First-principles data

[optB88-vdW//rev-vdW-DF2] adsorbed cyclo[C(CH(CH₃)₂)CH₂CH₂C(CH₃)CHCH] on the Ru(101̄5) surface (remark: the same calculation in rev-vdW-DF2 missed its lab check on binding energies): harmonic Gibbs free energy of adsorption at 10 Pa and 200 °C = -1.76 eV, harmonic Gibbs free energy of adsorption at 10 Pa and 300 °C = -1.45 eV, harmonic Gibbs free energy of adsorption at 10 Pa and 400 °C = -1.14 eV
[rev-vdW-DF2] SiBr₃I adsorbate on the Si termination of TiSi(210) (axis convention b < c < a) (remark: this method missed its lab check on binding energies; some starts fell apart, so it may be short-lived): harmonic Gibbs free energy of adsorption at 10 Pa and 200 °C = 0.37 eV, harmonic Gibbs free energy of adsorption at 10 Pa and 300 °C = 0.63 eV, harmonic Gibbs free energy of adsorption at 10 Pa and 400 °C = 0.89 eV
[optB88-vdW//rev-vdW-DF2] cyclo-CH₂CH₂CH₂CHCH adsorption structure on NiAl(110) with Al/Ni surface termination (remark: the same calculation in rev-vdW-DF2 missed its lab check on binding energies): harmonic Gibbs free energy of adsorption at 10 Pa and 200 °C = 0.59 eV, harmonic Gibbs free energy of adsorption at 10 Pa and 300 °C = 0.83 eV, harmonic Gibbs free energy of adsorption at 10 Pa and 400 °C = 1.06 eV
[r²SCAN+rVV10//rev-vdW-DF2] Al(CH3)2F adsorbed on Al-terminated RuAl(100) (remark: the same calculation in rev-vdW-DF2 missed its lab check on binding energies): harmonic Gibbs free energy of adsorption at 10 Pa and 200 °C = -0.74 eV, harmonic Gibbs free energy of adsorption at 10 Pa and 300 °C = -0.44 eV, harmonic Gibbs free energy of adsorption at 10 Pa and 400 °C = -0.15 eV
[rev-vdW-DF2] MoO₂F adsorbed on the Mo (110) facet (remark: this method missed its lab check on binding energies): harmonic Gibbs free energy of adsorption at 10 Pa and 200 °C = -3.90 eV, harmonic Gibbs free energy of adsorption at 10 Pa and 300 °C = -3.62 eV, harmonic Gibbs free energy of adsorption at 10 Pa and 400 °C = -3.34 eV
[optB88-vdW//rev-vdW-DF2] MoF4 adsorbed on Si-terminated Mo5Si3(110) (remark: the same calculation in rev-vdW-DF2 missed its lab check on binding energies): harmonic Gibbs free energy of adsorption at 10 Pa and 200 °C = -1.12 eV, harmonic Gibbs free energy of adsorption at 10 Pa and 300 °C = -0.81 eV, harmonic Gibbs free energy of adsorption at 10 Pa and 400 °C = -0.51 eV
[r²SCAN+rVV10//rev-vdW-DF2] BH₃ adsorbed on the Ni (111) facet (remark: the same calculation in rev-vdW-DF2 missed its lab check on binding energies): harmonic Gibbs free energy of adsorption at 10 Pa and 200 °C = -1.38 eV, harmonic Gibbs free energy of adsorption at 10 Pa and 300 °C = -1.13 eV, harmonic Gibbs free energy of adsorption at 10 Pa and 400 °C = -0.88 eV
[r²SCAN+rVV10//rev-vdW-DF2] PH₃ adsorbed on the Rh (111) facet (remark: the same calculation in rev-vdW-DF2 missed its lab check on binding energies; the slab's lower magnetic state isn't used): harmonic Gibbs free energy of adsorption at 10 Pa and 200 °C = -0.80 eV, harmonic Gibbs free energy of adsorption at 10 Pa and 300 °C = -0.58 eV, harmonic Gibbs free energy of adsorption at 10 Pa and 400 °C = -0.36 eV
[rev-vdW-DF2] Al(N(CH₃)₂)Br₂ adsorbed on Al/Sc-terminated Al₃Sc(111) (remark: this method missed its lab check on binding energies): harmonic Gibbs free energy of adsorption at 10 Pa and 200 °C = -0.62 eV, harmonic Gibbs free energy of adsorption at 10 Pa and 300 °C = -0.33 eV, harmonic Gibbs free energy of adsorption at 10 Pa and 400 °C = -0.05 eV
[optB88-vdW//rev-vdW-DF2] SiCl₂ adsorbed on the W (110) facet (remark: the same calculation in rev-vdW-DF2 missed its lab check on binding energies; some starts fell apart, so it may be short-lived): harmonic Gibbs free energy of adsorption at 10 Pa and 200 °C = -1.64 eV, harmonic Gibbs free energy of adsorption at 10 Pa and 300 °C = -1.38 eV, harmonic Gibbs free energy of adsorption at 10 Pa and 400 °C = -1.12 eV
[rev-vdW-DF2] (CH3)2NNH2 adsorbed on Cu(111) (remark: this method missed its lab check on binding energies): harmonic Gibbs free energy of adsorption at 10 Pa and 200 °C = 0.43 eV, harmonic Gibbs free energy of adsorption at 10 Pa and 300 °C = 0.70 eV, harmonic Gibbs free energy of adsorption at 10 Pa and 400 °C = 0.96 eV
[r²SCAN+rVV10//rev-vdW-DF2] SiH3OC(CH3)(CHC(CH3)(O)) adsorbed on Si-terminated CoSi2(111) (remark: the same calculation in rev-vdW-DF2 missed its lab check on binding energies; a lower, chelated state may have been missed): harmonic Gibbs free energy of adsorption at 10 Pa and 200 °C = 0.04 eV, harmonic Gibbs free energy of adsorption at 10 Pa and 300 °C = 0.33 eV, harmonic Gibbs free energy of adsorption at 10 Pa and 400 °C = 0.63 eV
[optB88-vdW//rev-vdW-DF2] cyclo[CH2CH2CH2CH2CH2CH2] adsorbed on Co(0001) (remark: the same calculation in rev-vdW-DF2 missed its lab check on binding energies): harmonic Gibbs free energy of adsorption at 10 Pa and 200 °C = 0.38 eV, harmonic Gibbs free energy of adsorption at 10 Pa and 300 °C = 0.60 eV, harmonic Gibbs free energy of adsorption at 10 Pa and 400 °C = 0.82 eV
[r²SCAN+rVV10//rev-vdW-DF2] SiH3OCH(CH2N(CH3)2)(CH3) adsorbed on Ni/Si-terminated NiSi(010) (axes b < a < c) (remark: the same calculation in rev-vdW-DF2 missed its lab check on binding energies): harmonic Gibbs free energy of adsorption at 10 Pa and 200 °C = -0.51 eV, harmonic Gibbs free energy of adsorption at 10 Pa and 300 °C = -0.19 eV, harmonic Gibbs free energy of adsorption at 10 Pa and 400 °C = 0.12 eV
[optB88-vdW//rev-vdW-DF2] adsorbed IrF₃ on the Si-terminated (011) facet of IrSi (axes chosen so that b < a < c) (remark: the same calculation in rev-vdW-DF2 missed its lab check on binding energies; some starts fell apart, so it may be short-lived): harmonic Gibbs free energy of adsorption at 10 Pa and 200 °C = -3.60 eV, harmonic Gibbs free energy of adsorption at 10 Pa and 300 °C = -3.31 eV, harmonic Gibbs free energy of adsorption at 10 Pa and 400 °C = -3.02 eV
[optB88-vdW//rev-vdW-DF2] SiCl3N(CH3)2 adsorbed on Si-terminated tetragonal WSi2(112) (remark: the same calculation in rev-vdW-DF2 missed its lab check on binding energies): harmonic Gibbs free energy of adsorption at 10 Pa and 200 °C = 0.41 eV, harmonic Gibbs free energy of adsorption at 10 Pa and 300 °C = 0.70 eV, harmonic Gibbs free energy of adsorption at 10 Pa and 400 °C = 0.99 eV
[r²SCAN+rVV10//rev-vdW-DF2] RhF3 adsorbed on Al/Rh-terminated RhAl(110) (remark: the same calculation in rev-vdW-DF2 missed its lab check on binding energies; some starts fell apart, so it may be short-lived): harmonic Gibbs free energy of adsorption at 10 Pa and 200 °C = -3.70 eV, harmonic Gibbs free energy of adsorption at 10 Pa and 300 °C = -3.41 eV, harmonic Gibbs free energy of adsorption at 10 Pa and 400 °C = -3.13 eV
[r²SCAN+rVV10//rev-vdW-DF2] Ir(Me-amd)(CO)2 adsorbed on Ir(111), Me-amd: N,N'-dimethylacetamidinate (remark: the same calculation in rev-vdW-DF2 missed its lab check on binding energies): harmonic Gibbs free energy of adsorption at 10 Pa and 200 °C = -2.47 eV, harmonic Gibbs free energy of adsorption at 10 Pa and 300 °C = -2.17 eV, harmonic Gibbs free energy of adsorption at 10 Pa and 400 °C = -1.87 eV
[rev-vdW-DF2] CH₃F adsorbed on C49 TiSi₂(021) with Si termination (a < c < b setting) (remark: this method missed its lab check on binding energies): harmonic Gibbs free energy of adsorption at 10 Pa and 200 °C = 0.77 eV, harmonic Gibbs free energy of adsorption at 10 Pa and 300 °C = 0.95 eV, harmonic Gibbs free energy of adsorption at 10 Pa and 400 °C = 1.14 eV
[optB88-vdW//rev-vdW-DF2] Al(N(CH₃)₂)2(Me-amd) on Al/Ir-terminated IrAl(110), Me-amd: N,N'-dimethylacetamidinate (remark: the same calculation in rev-vdW-DF2 missed its lab check on binding energies): harmonic Gibbs free energy of adsorption at 10 Pa and 200 °C = -1.06 eV, harmonic Gibbs free energy of adsorption at 10 Pa and 300 °C = -0.66 eV, harmonic Gibbs free energy of adsorption at 10 Pa and 400 °C = -0.27 eV
[r²SCAN+rVV10//rev-vdW-DF2] adsorbed SiCl₂I₂ on the Si-terminated (011) facet of PtSi (axes chosen so that b < a < c) (remark: the same calculation in rev-vdW-DF2 missed its lab check on binding energies; a pose with a barely broken bond is lower; some starts fell apart, so it may be short-lived): harmonic Gibbs free energy of adsorption at 10 Pa and 200 °C = 0.70 eV, harmonic Gibbs free energy of adsorption at 10 Pa and 300 °C = 0.96 eV, harmonic Gibbs free energy of adsorption at 10 Pa and 400 °C = 1.22 eV
[rev-vdW-DF2] Al(EtCp)Cl2 adsorbed on Al/Co-terminated CoAl(110) (remark: this method missed its lab check on binding energies): harmonic Gibbs free energy of adsorption at 10 Pa and 200 °C = -1.78 eV, harmonic Gibbs free energy of adsorption at 10 Pa and 300 °C = -1.47 eV, harmonic Gibbs free energy of adsorption at 10 Pa and 400 °C = -1.16 eV
[rev-vdW-DF2] SiBr3Cl adsorbed on Si-terminated tetragonal MoSi2(112) (remark: this method missed its lab check on binding energies): harmonic Gibbs free energy of adsorption at 10 Pa and 200 °C = 0.78 eV, harmonic Gibbs free energy of adsorption at 10 Pa and 300 °C = 1.04 eV, harmonic Gibbs free energy of adsorption at 10 Pa and 400 °C = 1.29 eV
[optB88-vdW//rev-vdW-DF2] HN(CH₃)₂ on Co/Si-terminated CoSi(100) (remark: the same calculation in rev-vdW-DF2 missed its lab check on binding energies): harmonic Gibbs free energy of adsorption at 10 Pa and 200 °C = -0.18 eV, harmonic Gibbs free energy of adsorption at 10 Pa and 300 °C = 0.07 eV, harmonic Gibbs free energy of adsorption at 10 Pa and 400 °C = 0.33 eV